DFT results

optB88-vdW gives an Au substitutional on Co (Au_Co) (4-fold site) in hexagonal Co₂P (1 of 18 replaced) (remark: doubtful: it includes the strain energy of another functional's geometry) a ΔE_sub of 2.1 eV.

DFT-r2SCAN predicts that a Te substitutional on Zr (Te_Zr) in t-ZrO₂ (1 of 8 replaced) (remark: doubtful: it includes the strain energy of another functional's geometry) has a ΔE_sub of 9.0 eV.

DFT (LDA) predicts that a Cd substitutional on Mg (Cd_Mg) in Mg₂Sc₆CO (Fm-3m) (1 of 6 replaced) (remark: doubtful: it includes the strain energy of another functional's geometry) has a ΔE_sub of -1.1 eV.

DFT-r2SCAN gives a Co substitutional on Fe (Co_Fe) in Zr₄FeNi (I422) (1 of 4 replaced) a ΔE_sub of -0.6 eV.

MS0 predicts that Pd substituting for Ni (site 2 of 2) in TiNi3Si8 (R-3m) (1 in 12) (remark: doubtful: it includes the strain energy of another functional's geometry) has a ΔE_sub of 0.5 eV.

PET-MAD-S 1.6 (machine-learned potential) gives a P substitutional on C (P_C) (site 2 of 4) in SnSi₅C₆ (R3) (1 of 24 replaced) a ΔE_sub of 0.6 eV.

DFT-HSE06 predicts that Ta substituting for Sc in ScPdNiGa (F-43m) (1 in 8) has a ΔE_sub of 1.3 eV.

DFT-HSE06 gives Al substituting for Sn (site 2 of 3) in SnGe (P-1) (1 in 12) a ΔE_sub of 0.3 eV.

DFT-r2SCAN predicts that a Si substitutional on Ga (Si_Ga) in LaRhPdGa₂ (I-4m2) (1 of 10 replaced) has a ΔE_sub of -0.4 eV.

BEEF-vdW gives a Sr substitutional on La (Sr_La) in LaNbSi₃ (P6₃/mmc) (1 of 6 replaced) (remark: doubtful: it includes the strain energy of another functional's geometry) a ΔE_sub of 1.3 eV.

DFT-PBEsol predicts that S substituting for Te (next to 3 Cu and 1 Sn) in Cu2SnTe3 (Cm) (1 in 15) has a ΔE_sub of -0.4 eV.

r2SCAN+rVV10 gives a Si substitutional on Hg (Si_Hg) in cinnabar (HgS) (1 of 12 replaced) a ΔE_sub of 1.2 eV.